First-principles data

Pa2Os (space group I4/mcm), (110) surface
functional: r2SCAN+rVV10
work function: 3.09 eV

(150) intermetallic MoBe surface (space group Cmcm, #63)
functional: r²SCAN
work function: 4.64 eV